CdHg2ZnTe3S in Cm by SOGGA11-X (remark: doubtful: it includes the strain energy of another functional's geometry) => energy of mixing from CdHg2ZnTe4 and CdHg2ZnS4 in the Cm structure 29.19 meV/atom
CdHg2ZnTeS3 in Cm by LDA (remark: doubtful: it includes the strain energy of another functional's geometry) => energy of mixing from CdHg2ZnTe4 and CdHg2ZnS4 in the Cm structure 54.95 meV/atom